Simulation summary

Compound; Symmetry; Case; Theory; Remark; Result
fcc Cu with interstitial B at its Σ5 (310)[001] symmetric tilt grain boundary; -; 40-site bicrystal (narrowest width 3.6 Å, GBs 12 Å apart) with one B per 0.20 nm² of GB, stretched normal to the GB plane at 0 K with the lateral cell vectors frozen; DFT-r2SCAN; "not checked against measurements; usually a few % past an instability"; theoretical strength σ_th (maximum normal stress in tension) 18.9 GPa
non-crystalline La2Si2O7; -; reaction Si-O + CH3OH → Si-OCH3 + H-O of one molecule with one Si-O bond, lowest located in a site search for this bond type; r²SCAN on r²SCAN+rVV10 geometries; "the same calculation in r2SCAN+rVV10 missed its lab check on reaction energies; a learned potential made the glass; the search is unsure in glasses with a metal; includes a lasting rearrangement of the glass"; reaction energy ΔE referenced to the isolated molecule and the bare glass, negative if favorable -0.34 eV
decomposition of surface-bound CHCCHO to surface-bound CHCCH and oxygen adatom on Rh(100); -; -; optB88-vdW//rev-vdW-DF2; the same calculation in rev-vdW-DF2 missed its lab check; "forward barrier E_a,fwd, referenced to the adsorbed reactant 1.12 eV; apparent activation barrier, referenced to the gas-phase reactant -2.76 eV"
the transition state of the gas-phase oxidative addition Ru(dmbd)(CO)2 + HF → RuH(dmbd)F(CO)2; -; "singlet path; dmbd: 2,3-dimethylbutadiene"; ωB97X-D3(BJ); -; "absolute frequency of the imaginary mode 1077 cm⁻¹; Hirshfeld charge of the first reactant fragment 0.27 e"
bare (010) β-Ga2O3; -; "surface Ga atom (bonded to 4 O, and to Cl of the adsorbate; 0.3 Å below the adsorbate-free surface's top heavy atom) beside reacted HfCl4 (split into Cl3Hf (on Ga and O) and Cl (on Ga)), coverage 0.73 × 10¹⁴ cm⁻²"; r²SCAN+rVV10; "the surface is metastable, as it has a lower form; other products may be lower"; "Ga-O bond length (min) 1.88 Å; d_max(Ga–O) 2.01 Å; Ga(surface)-Cl(adsorbate) bond distance 2.25 Å"
amorphous In-Ga-O with In:Ga = 1:5; -; "O atom (bonded to 3 Ga; 3.80 Å from the defect) at an O vacancy holding one H (charge +1; as H on metal; the missing O was bonded to 3 Ga; nearest metals Ga at 2.0 Å, Ga at 2.1 Å, Ga at 2.2 Å, In at 3.5 Å and In at 3.7 Å)"; LAK on r²SCAN geometries; "such values missed their lab check; a learned potential made the glass"; C_Q(¹⁷O) 5.60 MHz
Hf diffusion along the (10-11)[1-210] symmetric tilt grain boundary in hcp Ru; -; -; DFT-PBEsol; the same calculation in r2SCAN missed its lab check; "activation enthalpy of diffusion in the [1-210] direction, including any defect formation enthalpy 3.97 eV; activation enthalpy of diffusion in the [10-1-2] direction, including any defect formation enthalpy 4.84 eV; activation energy in the easiest direction minus the bulk value -1.15 eV; lowest grain-boundary diffusion activation energy relative to bulk, including the segregation energy -1.71 eV"
2H-phase MoSe2 (P63/mmc) with 4.17% Re-for-Mo substitution (dopant concentration 6.7×10²⁰ cm⁻³); -; layered crystal in bulk form, neutral dopant superlattice, r2SCAN+rVV10 cell parameters of the undoped host, SOC excluded; HSE06 on r²SCAN+rVV10 geometries; not checked against measurements; dopant scattering strength for electrons 0.01 eV from the band edge at scattering vector 0.63 Å⁻¹, as rms matrix element times cell volume 22 eV Å³
amorphous In-Ga-Zn oxide (In:Ga:Zn = 2:1:2); -; "O atom (bonded to 1 In, 1 Ga and 2 Zn; 2.53 Å from the defect) at interstitial H (charge -1; as H on metal; nearest metals In at 1.8 Å, Zn at 1.9 Å, Ga at 2.7 Å, Zn at 2.8 Å and In at 3.6 Å)"; LAK on r²SCAN geometries; "such values missed their lab check; a learned potential made the glass; usually not the lowest form at this charge; includes a lasting rearrangement of the glass"; C_Q(¹⁷O) 2.09 MHz
O_i near the a-HfO2/a-Al2O3 interface; -; interface 1, 1.9 Å inside the a-Al2O3, the +2 charge state binding to 1 Al and 2 Hf, the -2 state to 2 Al and 1 Hf; DFT-HSE06; "one site in one model; a metastable level; the defect moves or rebonds away from this site; not converged with the cell's size; its depth differs with its charge; this method missed its lab check; includes rebonding"; "vertical CTL (-1 → -2) referenced to the VBM of a-HfO2 4.00 eV; relaxation energy after the vertical transition from charge -1 to -2 2.11 eV; vertical CTL (-2 → -1) referenced to the VBM of a-HfO2 0.19 eV; relaxation energy after the vertical transition from charge -2 to -1 1.70 eV; 1D configuration coordinate offset ΔQ, charge states -1/-2 6.8 amu^½ Å"
rhodium aluminide; Pm-3m, no. 221; Mo diffusion via vacancies, substitutional on the Rh site, paired with V_Rh; optB86b-vdW on r²SCAN geometries; not checked against measurements; impurity–vacancy binding energy (positive if attractive) -0.06 eV
hydroxylated monoclinic HfO2(-111), with 2.3 terminal OH and 2.3 bridging OH per nm²; -; "reaction O-AlEt2* + H2O → O-AlEt(OH)* + C2H6 (co-reactant's ligand exchange; following O-H* + AlEt3 → O-AlEt2* + C2H6; the grafted Al is bonded to one O and one OH of the surface), 1.31 nm² cell"; RPBE//r²SCAN+rVV10; not checked against measurements; "ΔE_ads of the pre-reaction complex (negative when bound) -0.76 eV; E(separated products) − E(separated reactants) -2.49 eV; ΔE_rxn (separated reactants → separated products, best site found) -2.46 eV; energy of the adsorbed products relative to the separated reactants, prior to desorption -2.20 eV; desorption energy of the gas-phase product -0.29 eV"